formula	space group	functional	lattice constant a [Å]	c-axis length [Å]	mass density [g cm⁻³]	mean nearest-neighbour (NN) spacing [Å]	minimum distance from Ta to its nearest neighbors [Å]	longest Ta–neighbour distance in the first coordination sphere [Å]
TaPd$_{2}$Ni	P4/mmm	r²SCAN	3.830	3.900	13.13	2.708	2.708	2.733